r2SCAN gives CaYbH2Cl2 (P4mm) a hull distance of 4 meV per atom, a crystal binding energy relative to isolated atoms of 3.62 eV atom⁻¹, a crystal density of 4.82 g cm⁻³ and a formation energy per atom including spin-orbit coupling of -1.706 eV atom⁻¹.
r²SCAN+U+rVV10 predicts that FeF<sub>3</sub>·9H<sub>2</sub>O (R3) has a hull distance of 7 meV per atom and a crystal density of 1.67 g cm⁻³.